DFT results

formula, space group, theory, enthalpy of formation [eV/atom]
La2O2Te, "I4/mmm, #139", r2SCAN+rVV10, -3.34